First-principles data

Task: estimate the r2SCAN with HSE06's opening result for amorphous SiO$_2$/largely crystalline HfO$_2$ with a mixed oxide layer of 75% Sr and 25% B (remark: a learned potential made the glass).
Answer: theoretical slab gap 4.722 eV

Task: estimate the r2SCAN with HSE06's opening result for amorphous SiO$_2$/largely crystalline HfO$_2$ with a mixed oxide layer of 75% Na and 25% Li (remark: a learned potential made the glass).
Answer: theoretical slab gap 4.601 eV

Task: estimate the r2SCAN with HSE06's opening result for amorphous SiO$_2$/largely crystalline HfO$_2$ with a mixed oxide layer of 50% In and 50% Sc (remark: a learned potential made the glass).
Answer: theoretical slab gap 4.362 eV

Task: estimate the r2SCAN with HSE06's opening result for amorphous SiO$_2$/largely crystalline HfO$_2$ with a mixed oxide layer of 50% Eu and 50% La (remark: a learned potential made the glass; 4f levels left out).
Answer: theoretical slab gap 5.059 eV

Task: estimate the r2SCAN with HSE06's opening result for amorphous SiO$_2$/largely crystalline HfO$_2$ with a mixed oxide layer of 75% Nb and 25% Sn (remark: a learned potential made the glass).
Answer: theoretical slab gap 4.003 eV

Task: estimate the r2SCAN with HSE06's opening result for amorphous SiO$_2$/largely crystalline HfO$_2$ with a mixed oxide layer of 75% Pb and 25% Sc (remark: a learned potential made the glass).
Answer: theoretical slab gap 4.092 eV

Q: What does r2SCAN with HSE06's opening give for amorphous SiO2/largely crystalline HfO2 with an oxide layer of 50% Ag and 50% Ge (remark: a learned potential made the glass)?
A: The theoretical slab gap is 3.629 eV.

Q: What does r2SCAN with HSE06's opening give for amorphous SiO$_2$/largely crystalline HfO$_2$ with a mixed oxide layer of 75% Ta and 25% Be (remark: a learned potential made the glass)?
A: The theoretical slab gap is 4.743 eV.

Q: What does r2SCAN with HSE06's opening give for amorphous SiO2/largely crystalline HfO2 with an oxide layer of Mg, at 3.6×10¹⁴ cations/cm² (remark: a learned potential made the glass; this method failed its lab check)?
A: The theoretical slab gap is 4.872 eV.

Task: estimate the r2SCAN with HSE06's opening result for amorphous SiO$_2$/largely crystalline HfO$_2$ with a mixed oxide layer of 50% Al and 50% Ta (remark: a learned potential made the glass).
Answer: theoretical slab gap 4.883 eV

Q: What does r2SCAN with HSE06's opening give for amorphous SiO$_2$/largely crystalline HfO$_2$ with a mixed oxide layer of 75% Zr and 25% Sn (remark: a learned potential made the glass)?
A: The theoretical slab gap is 4.321 eV.

Task: estimate the r2SCAN with HSE06's opening result for amorphous SiO$_2$/largely crystalline HfO$_2$ with a mixed oxide layer of 75% Pm and 25% Sn (remark: a learned potential made the glass; 4f levels left out).
Answer: theoretical slab gap 4.164 eV

Task: estimate the r2SCAN with HSE06's opening result for amorphous SiO$_2$/largely crystalline HfO$_2$ with a mixed oxide layer of 75% In and 25% Sr (remark: a learned potential made the glass).
Answer: theoretical slab gap 3.951 eV

Task: estimate the r2SCAN with HSE06's opening result for amorphous SiO$_2$/largely crystalline HfO$_2$ with a mixed oxide layer of 75% Y and 25% Mg (remark: a learned potential made the glass).
Answer: theoretical slab gap 5.001 eV

Task: estimate the r2SCAN with HSE06's opening result for amorphous SiO$_2$/largely crystalline HfO$_2$ with a mixed oxide layer of 75% B and 25% La (remark: a learned potential made the glass).
Answer: theoretical slab gap 5.003 eV

Q: What does r2SCAN with HSE06's opening give for amorphous SiO$_2$/largely crystalline HfO$_2$ with a mixed oxide layer of 75% Ce and 25% Eu (remark: a learned potential made the glass; 4f levels left out)?
A: The theoretical slab gap is 2.636 eV.

Q: What does r2SCAN with HSE06's opening give for amorphous SiO2/largely crystalline HfO2 with an oxide layer of 75% Ge and 25% Ca (remark: a learned potential made the glass)?
A: The theoretical slab gap is 4.622 eV.

Q: What does r2SCAN with HSE06's opening give for amorphous SiO$_2$/largely crystalline HfO$_2$ with a mixed oxide layer of 75% Rb and 25% U (remark: a learned potential made the glass)?
A: The theoretical slab gap is 2.943 eV.

Q: What does r2SCAN with HSE06's opening give for amorphous SiO2/largely crystalline HfO2 with an oxide layer of 75% Al and 25% V (remark: a learned potential made the glass)?
A: The theoretical slab gap is 3.332 eV.

Q: What does r2SCAN with HSE06's opening give for amorphous SiO$_2$/largely crystalline HfO$_2$ with a mixed oxide layer of 50% Ca and 50% Po (remark: a learned potential made the glass)?
A: The theoretical slab gap is 3.814 eV.

Task: estimate the r2SCAN with HSE06's opening result for amorphous SiO$_2$/largely crystalline HfO$_2$ with a mixed oxide layer of 50% B and 50% Bi (remark: a learned potential made the glass).
Answer: theoretical slab gap 4.520 eV

Q: What does r2SCAN with HSE06's opening give for amorphous SiO$_2$/largely crystalline HfO$_2$ with a mixed oxide layer of 75% Zr and 25% Ca (remark: a learned potential made the glass)?
A: The theoretical slab gap is 5.020 eV.

Task: estimate the r2SCAN with HSE06's opening result for amorphous SiO$_2$/largely crystalline HfO$_2$ with a mixed oxide layer of 75% Ge and 25% Al (remark: a learned potential made the glass).
Answer: theoretical slab gap 4.879 eV

Task: estimate the r2SCAN with HSE06's opening result for amorphous SiO$_2$/largely crystalline HfO$_2$ with a mixed oxide layer of 75% Nb and 25% Zr (remark: a learned potential made the glass).
Answer: theoretical slab gap 4.299 eV

Q: What does r2SCAN with HSE06's opening give for amorphous SiO$_2$/largely crystalline HfO$_2$ with a mixed oxide layer of 75% Li and 25% Sc (remark: a learned potential made the glass)?
A: The theoretical slab gap is 5.054 eV.

Q: What does r2SCAN with HSE06's opening give for amorphous SiO$_2$/largely crystalline HfO$_2$ with a mixed oxide layer of 75% W and 25% Y (remark: a learned potential made the glass)?
A: The theoretical slab gap is 3.835 eV.

Task: estimate the r2SCAN with HSE06's opening result for amorphous SiO$_2$/largely crystalline HfO$_2$ with a mixed oxide layer of 75% W and 25% Rb (remark: a learned potential made the glass).
Answer: theoretical slab gap 3.682 eV

Q: What does r2SCAN with HSE06's opening give for amorphous SiO$_2$/largely crystalline HfO$_2$ with a mixed oxide layer of 75% Sn and 25% Ce (remark: a learned potential made the glass)?
A: The theoretical slab gap is 2.899 eV.

Q: What does r2SCAN with HSE06's opening give for amorphous SiO$_2$/largely crystalline HfO$_2$ with a mixed oxide layer of 75% Tl and 25% Ti (remark: a learned potential made the glass)?
A: The theoretical slab gap is 3.764 eV.

Task: estimate the r2SCAN with HSE06's opening result for amorphous SiO2/largely crystalline HfO2 with an oxide layer of 75% Sn and 25% Ga (remark: a learned potential made the glass).
Answer: theoretical slab gap 3.740 eV

Q: What does r2SCAN with HSE06's opening give for amorphous SiO2/largely crystalline HfO2 with an oxide layer of 50% Ca and 50% Pr (remark: a learned potential made the glass; 4f levels left out)?
A: The theoretical slab gap is 4.832 eV.

Task: estimate the r2SCAN with HSE06's opening result for amorphous SiO2/largely crystalline HfO2 with an oxide layer of 75% Be and 25% Ca (remark: a learned potential made the glass).
Answer: theoretical slab gap 5.017 eV